{"formula": "cleavage of the Al-O bond in Al(OH)2(H2O)-OSi(OH)3 (a model cluster for Al silicate) by aqueous HF", "case": "extra explicit waters: 3, etchant: 1 M, path: new group binds to the metal first", "xc": "PBE0-D3(BJ)/SMD//B3LYP-D4", "remark": "this method missed its lab check; the metal has fewer neighbors than in many solids, so may react far more easily than its film; the metal may hold too few waters; ωB97M-V's barriers on metals are below measured ones; forms with a further bridge, which can be much lower, were left out", "Gibbs free energy of activation ΔG‡ at 25 °C for the greatest climb from the reactants or any previously reached minimum [kJ/mol]": 42.9, "log10 k (Eyring, per bond, k in s⁻¹, 25 °C, 1 M etchant)": 5.3}
{"formula": "cobalt (Co)", "sg": "P63/mmc", "case": "strained along the (11-20) plane normal, no lateral cell relaxation", "xc": "PBEsol", "remark": "past the first instability in PBEsol", "total magnetisation of a 2-atom cell strained 48% in tension [μB]": 3.78, "total magnetisation of a 2-atom cell strained 49.5% in tension [μB]": 3.78, "total magnetisation of a 2-atom cell strained 50.2% in tension [μB]": 3.79, "total magnetisation of a 2-atom cell strained 51% in tension [μB]": 3.79, "total magnetisation of a 2-atom cell strained 54% in tension [μB]": 3.8, "total magnetisation of a 2-atom cell strained 57% in tension [μB]": 3.81}
{"formula": "a-InGaO (In:Ga = 1:5)", "case": "O atom (bonded to 1 In and 2 Ga; 2.94 Å from the defect) at interstitial H (charge +1; as a hydroxyl; nearest metals Ga at 2.3 Å, Ga at 2.5 Å, In at 2.5 Å, Ga at 2.6 Å and Ga at 3.0 Å)", "xc": "HSE06 on r2SCAN geometries", "remark": "such values missed their lab check; a learned potential made the glass", "¹⁷O quadrupole coupling constant (C_Q) [MHz]": 6.57}
{"formula": "aminated monoclinic HfO2(001), with 3.8 bridging NH2 and 3.8 bridging OH per nm², then modified (added HCl: 1.9 per nm²)", "case": "recoil ejection of HfCl from the surface, kick along the outward normal to the group HfCl as a whole with ligands that it shared with its neighbours, which has 6 Hf-O and 1 Cl-Hf bonds to the surface and whose Hf lies 3.18 Å below the highest atom, 1.06 nm² cell at 0 K, one trajectory after a recoil of 25.11 eV, the departing fragment being the kicked atoms with any ligands that hung on them, less any that have broken away", "xc": "r2SCAN molecular dynamics", "remark": "may be off, as the trajectory didn't conserve energy well", "F_restore on the departing fragment, t = 369.41 fs [eV/Å]": -0.43, "F_restore on the departing fragment, t = 423.79 fs [eV/Å]": 1.36, "F_restore on the departing fragment, t = 479.97 fs [eV/Å]": 0.70}
{"formula": "diffusion of the pair of substitutional Mn and a vacancy on Al sites along the Σ5 (310)[001] symmetric tilt grain boundary in L12 Al3Sc", "xc": "RPBE", "remark": "not checked against measurements", "migration activation energy Ea,m parallel to [001] [eV]": 1.81, "migration activation energy Ea,m parallel to [1-30] [eV]": 3.20, "minimum migration barrier over directions, relative to the bulk value [eV]": 0.73, "migration barrier in the easiest direction minus the bulk's, plus the segregation energy [eV]": -1.31}
{"formula": "OH-terminated m-ZrO2(-111) (4.5 bridging OH nm⁻²)", "case": "C atom (bonded to 3 H and N; one of 8 alike) of intact adsorbed Ti(NMe2)4, at a coverage of 0.75/nm²", "xc": "r2SCAN ΔSCF on r2SCAN+rVV10 geometries", "remark": "its lab check passed, but had no case like this; a bond of the surface opens", "binding energy Eb of the carbon 1s level with respect to the vacuum level of the surface without adsorbates (calibrated to one measured line) [eV]": 289.99}
{"formula": "Ga_Si near the a-SiO2/a-InGaZnO4 interface", "case": "site in the amorphous SiO2 film, 1.0 Å off interface 2, CN = 4 (O)", "xc": "HISS", "remark": "one site in one model; involves a charge at which the stack's own anions bond to each other; the same calculation in HSE06 missed its lab check", "(+1/-1) charge transition level above the VBM of amorphous InGaZnO4 [eV]": 1.62}
{"formula": "reaction Ru(EtCp)(dmpd)* + H* → Ru(dmpd)* + EtCpH* on Ru(10-11)", "case": "EtCpH: 1-ethylcyclopentadiene, dmpd: 2,4-dimethylpentadienyl", "xc": "r2SCAN+rVV10//rev-vdW-DF2", "remark": "this method puts whole depositions too far uphill", "reaction energy at infinite separation of the adsorbed species [eV]": -3.04}